Calculated properties

AuSb2 (space group Pnnm)
functional: r2SCAN+rVV10
imaginary part of the dielectric constant due to interband transitions at 0.5 eV: 26
imaginary part of the dielectric constant due to interband transitions at 0.75 eV: 23
imaginary part of the dielectric constant due to interband transitions at 1 eV: 31
imaginary part of the dielectric constant due to interband transitions at 1.25 eV: 30
imaginary part of the dielectric constant due to interband transitions at 1.5 eV: 35
imaginary part of the dielectric constant due to interband transitions at 2 eV: 33

AgPd4Ca2As3 (space group P-4m2)
functional: DFT (r2SCAN)
imaginary part of the dielectric constant due to interband transitions at 0.5 eV: 45
imaginary part of the dielectric constant due to interband transitions at 0.75 eV: 31
imaginary part of the dielectric constant due to interband transitions at 1 eV: 27
imaginary part of the dielectric constant due to interband transitions at 1.25 eV: 19
imaginary part of the dielectric constant due to interband transitions at 1.5 eV: 14
imaginary part of the dielectric constant due to interband transitions at 2 eV: 12